SevenNet-l3i5 (machine-learned potential) predicts that Sr2YAgTe4 (#10) (remark: without LO-TO splitting) has a top optical phonon of 143 cm-1.
DFT-r2SCAN predicts that MgCd2BeSe4 (Pm) (on the lattice of MgCd2BeS4) (remark: without LO-TO splitting) has a top optical phonon of 557 cm-1.
DFT-PBEsol predicts that BaMgAu2 (#166) (remark: without LO-TO splitting) has a top optical phonon of 254 cm-1.
DFT-PBEsol gives NaAgCaSnS4 (#82) (remark: without LO-TO splitting) a top optical phonon of 332 cm-1.